| crystal | space group | case | functional | remark | ⁷³Ge isotropic HF parameter a [MHz] | ⁷³Ge dipolar hyperfine constant T (A∥ = a_iso + 2T) [MHz] |
|---|---|---|---|---|---|---|
| diamond-cubic Ge | Fd-3m | interstitial Mn, at the measured lattice, charge +1, spin 2, about C3v symmetry, nucleus: Ge with 4 Ge at 2.45 to 2.51 Å and 1 Mn at 2.86 Å, 2.86 Å from the atom with the most spin, mean of 3 alike | PBEsol on HSE06 geometries | the isotropic part lacks core polarization | -2.88 | -0.70 |
| tetragonal GeO2 | - | Co substitutional on Ge, charge -2, spin 3/2, about D2h symmetry, nucleus: Ge with 6 O at 1.81 to 1.96 Å, 3.4 Å from the atom with the most spin, mean of 4 alike | DD-PBE0 on HSE06 geometries | the isotropic part lacks core polarization | -0.92 | -0.07 |